DFT results

r²SCAN gives Ba₆IrF in R3̄ a spin polarisation of current of -12 %.